Simulation summary

formula; space group; system; theory; remark; result
free-standing SnO2 in the rutile structure (P42/mnm, (101) slab, thickness = 6 cation layers); -; at -2% biaxial strain, bare; one-shot HSE06 on r2SCAN+rVV10 orbitals and geometries; not checked against measurements; "surface energy (mean of both faces, relative to the equally strained crystal) 1.58 J/m²; energy relative to the bulk rutile (P42/mnm) phase without strain 461.5 meV per cation; energy of the equally strained crystal that it was cut from relative to the bulk rutile (P42/mnm) phase without strain 31.5 meV per cation"
gas-phase reaction W(PF3)4 → W(PF3)3 + PF3; -; -; a collision-limit estimate on ωB97M(2)//PBE0-D3(BJ); not checked against measurements; "log10 of an upper bound on the high-pressure rate constant in s⁻¹ (200 °C) -0.7; log10 of an upper bound on the high-pressure rate constant in s⁻¹ (300 °C) 2.7; log10 of an upper bound on the high-pressure rate constant in s⁻¹ (400 °C) 5.1"
dissociative ionization of gas-phase BCl3(NH3) by electron impact to give BCl2(NH3)⁺ + Cl + 2e⁻; -; -; B2GP-PLYP-D3(BJ)//ωB97X-D3(BJ); not checked against measurements; thermochemical threshold energy at 0 K 10.44 eV
one Ar atom on free-standing graphene with a divacancy whose 4 rim atoms are replaced by O; -; -; rev-vdW-DF2 on r2SCAN+rVV10 geometries; "r2SCAN+rVV10 missed its lab check on the few such cases measured; partly strain, at r2SCAN+rVV10's lattice constant"; "energy relative to the free gas (at the transition state for passing through) 5.49 eV; barrier to pass through the sheet from its physisorption well 5.61 eV"
WC (tungsten carbide); P-6m2; silicon dopant on a tungsten site, rich limits set by the pure elements or spontaneous vacancies, ignoring other compounds; PBEsol on r2SCAN geometries; not checked against measurements; "solution energy (W-rich, Si from bulk Si) 4.16 eV; solution energy (C-rich, Si from bulk Si) 3.67 eV"
Ni2Si; Pnma; interstitial Si, Si-Si dumbbell on Si's site, oriented about ⟨201⟩; RPBE + dilute-defect thermodynamics; not checked against measurements; "effective (Arrhenius) formation energy at 300 °C (stoichiometric crystal) 4.26 eV; effective (Arrhenius) formation energy at 300 °C (0.2 at.% excess Ni) 4.80 eV; effective (Arrhenius) formation energy at 300 °C (0.2 at.% excess Si) 2.67 eV"
CH3CHCH2_ad → CH3CHCH_ad + H_ad on RhSi(011) (MnP-type, Si-terminated, axes b < a < c); -; -; r2SCAN+rVV10//rev-vdW-DF2; not checked against measurements; reaction energy (each species adsorbed separately) 0.18 eV
isolated system of one neutral arsenic atom and one neutral lead atom; -; lowest electronic state found, relative to the separate atoms; scalar-relativistic ωB97M-V; "not checked against measurements; lacks spin-orbit coupling, which matters here"; "interaction energy (1.8 Å apart) 4.536 eV; interaction energy (2 Å apart) 0.107 eV; interaction energy (2.2 Å apart) -1.523 eV"
a-Ga-Zn-O (cation ratio Ga:Zn = 1:5); -; "O atom (of a hydroxyl; neighbours Ga at 1.91 Å (which has 4 O), Zn at 2.02 Å (4 O), Zn at 2.21 Å (4 O); H at 1.015 Å; 1.01 Å from the defect) at interstitial H (charge -1; as a hydroxyl; nearest metals Zn at 2.2 Å, Ga at 2.3 Å, Zn at 2.5 Å, Zn at 2.6 Å and Zn at 2.7 Å)"; HSE06 ΔSCF on r2SCAN geometries; "a learned potential made the glass; metals trap two of the electrons, and in HSE06 such forms are almost never as stable as charge +1; includes a lasting rearrangement of the glass; without the cell's charged background, about 0.2 eV higher per unit of positive charge"; core-level O 1s binding-energy shift (relative to its element's mean in the defect-free film) 1.16 eV
Ga2O3 with an amorphous structure; -; "Ga atom (neighbours O at 1.84, 1.85, 1.86 and 1.87 Å; nearest metal Ga at 2.93 Å; 2.75 Å from the defect) at interstitial H (charge 0; as H on metal; nearest metals Ga at 1.8 Å, Ga at 2.3 Å, Ga at 2.7 Å, Ga at 3.0 Å and Ga at 3.0 Å)"; HSE06 on r2SCAN geometries; "a learned potential made the glass; this method's Ga and In couplings were 30 to 70% too small in two measured radicals; the isotropic part lacks core polarization; this form is never the stable one in HSE06"; "isotropic ⁶⁹Ga hyperfine coupling -46.8 MHz; principal ⁶⁹Ga hyperfine value (smallest in size) -43.2 MHz; principal ⁶⁹Ga hyperfine value (middle in size) -47.4 MHz; principal ⁶⁹Ga hyperfine value (largest in size) -50.0 MHz"
amorphous In-Ga-Zn oxide (In:Ga:Zn = 1:2:1); -; "Ga atom (bonded to 5 O; to 4 O without the defect; 3.94 Å from the defect) at an O vacancy (charge +2; the missing O was bonded to 1 In and 2 Ga; nearest metals In at 1.8 Å, Ga at 2.1 Å, Ga at 2.9 Å, Zn at 3.2 Å and Ga at 3.3 Å)"; r2SCAN; "such values missed their lab check; a learned potential made the glass"; "quadrupole coupling C_Q of ⁷¹Ga -35.1 MHz; field-gradient asymmetry η 0.39"
oxygen impurity at the CSL Σ3 (111)[1-10] symmetric tilt boundary in face-centred cubic iridium; -; one solute atom per 0.77 nm²; r2SCAN; only its sign was checked against measurements; "Rice-Wang change in the work of separation per solute atom (negative if embrittling) (solute at its most stable site on either fracture surface) -3.55 eV; change in the work of separation per area (solute at its most stable site on either fracture surface) -0.74 J/m²"
a-In-Zn-O (cation ratio In:Zn = 1:3); -; "O atom (bonded to 2 In and 2 Zn; 2.53 Å from the defect) at an O vacancy holding one H (charge -1; as H on metal; the missing O was bonded to 3 In and 1 Zn; nearest metals In at 1.7 Å, Zn at 2.0 Å, Zn at 2.2 Å, Zn at 2.7 Å and Zn at 3.0 Å)"; r2SCAN; "not checked against measurements; a learned potential made the glass; it may ionize in a larger cell; metals trap two of the electrons, and in HSE06 such forms are almost never as stable as charge +1; without the cell's charged background, about 0.2 eV higher per unit of positive charge; with the core hole its sign may differ"; "initial-state O 1s binding-energy shift (relative to its element's mean in the defect-free film) 0.03 eV; initial-state O 1s binding-energy shift (relative to the same atom without the defect) -0.42 eV"
β-Si3N4(0001) passivated by 6.0 NH2 and 6.0 NH per nm²; -; "etch step (*N)2SiF2 + NH3(g) → (*N)SiF2(NH2) + *NH (NH3 breaking the Si-N back bond; once the site has reacted with 1 HF; the site also has a dative bond to *NH2), 1.50 nm² cell"; r2SCAN+rVV10; not checked against measurements; adsorption energy before reaction (negative if bound) -0.44 eV
hydroxylated monoclinic HfO2(-111) surface (2.3 terminal OH/nm², 2.3 bridging OH/nm²); -; "surface Hf atom (bonded to 5 O, and to O of the adsorbate; 1.5 Å below the adsorbate-free surface's top heavy atom) beside intact adsorbed butanal, coverage 0.76 per nm²"; HSE06 ΔSCF on r2SCAN+rVV10 geometries; "its lab check passed, but had no case like this; a bond of the surface opens; less sure for a transition metal in a compound"; core-level Hf 4f7/2 binding-energy shift (relative to the substrate's own line) -0.12 eV
clean Ru(0001); -; "reaction Ru(chd)(CO)3 → Ru(chd)(CO)2* + CO* (Ru(chd)(CO)3 = tricarbonyl(1,3-cyclohexadiene)ruthenium) at a full inhibitor layer of butylphosphonic acid (bound by BuPO3H2 → PC4H10O3* + ½ H2; 5.7 per nm²), 1.57 nm² cell"; r2SCAN+rVV10; "not checked against measurements; a surface atom is drawn up, over an unknown barrier; other bonds change too; the reference layer relaxed to a lower form; the top may be a constrained point on the way into the layer"; "transition-state energy (relative to the separated reactants) 5.97 eV; shift of the transition-state energy by the inhibitor (inhibited less uninhibited surface, each at its best site) 10.03 eV"
rutile TiO2 with 1 Ti replaced by Si in a supercell of 8 formula units; -; (110) film at -2% biaxial strain, space group C2/m; PBEsol; "not checked against measurements; for one orientation of the dopants"; "strain energy relative to the stress-free cell 44.5 meV per formula unit; mean in-plane stress (positive if tensile) -11.8 GPa"
an O vacancy with added SH near the interface of amorphous Al2O3 on amorphous InGaZnO4; -; 0.6 Å into the amorphous Al2O3 from interface 1; HSE06; "one site in one model; the passivant doesn't stay bonded at the defect; this method missed its lab check"; isotropic S-33 hyperfine coupling of the atom with the most spin (charge state +4) 47.7 MHz
oxygen vacancy, low-density amorphous InGaZnO4, 4.75 g/cc; -; 30 sampled sites that can trap electrons, Fermi level at the conduction band minimum; r2SCAN; "a learned potential made the glass; not checked against measurements"; "share of sites whose stable charge is 0 73 %; share of sites whose stable charge is +2 27 %"
NH3 adsorbed on Co/Si-terminated CoSi2(110); -; -; rev-vdW-DF2; -; "zero-point energy change on adsorption 0.11 eV; net Bader charge on the adsorbate 0.12 e; work function change on adsorption (one adsorbate per 1.21 nm²) -0.76 eV; highest harmonic wavenumber of the adsorbate 3444 cm-1"
NiAl; Pm-3m; O trapped at a vacancy of Ni, O next to 4 Al and 1 Ni; r2SCAN+rVV10 on rescaled r2SCAN geometries; not checked against measurements; "binding energy of interstitial O to the vacancy (positive if they attract, without zero-point energy) 1.56 eV; binding energy of interstitial O to the vacancy (positive if they attract, with zero-point energy from r2SCAN) 1.59 eV"
MnBr2⁻ formation by electron attachment to gas-phase MnOBr2 with loss of a neutral oxygen atom; -; -; r2SCAN-D4//ωB97X-D3(BJ); not checked against measurements; thermochemical threshold energy at 0 K 1.90 eV
α-quartz SiO2; P3221; Hg on Si's site, net spin 0 μB at charge 0 and 1 μB at charge -1, in a metastable form at charge -1; DD-r2SCAN; "a lower electronic state was found; the carrier changes its orbital on the way; one vibration describes it poorly; from an extrapolated curve; such barriers missed their lab check, and real ones can be far lower"; classical capture barrier from the configuration-coordinate curves (electron capture at charge 0) 0.02 eV
dissociative electron capture by gaseous CH2FCHF2 to give CHF2CHF + H⁻; -; parent molecule: 1,1,2-trifluoroethane; CCSD(T)//ωB97X-D3(BJ); not checked against measurements; thermochemical threshold energy at 0 K 3.59 eV